First-principles data

Task: estimate the DFT-LDA result for tetragonal Sc2Fe (I4/mcm, #140).
Answer: volume 17.1 Å³ per atom

Q: What does PET-OMAD-S (machine-learned potential) give for L12 LuAl3 (Pm-3m)?
A: The volume is 17.9 Å³ per atom.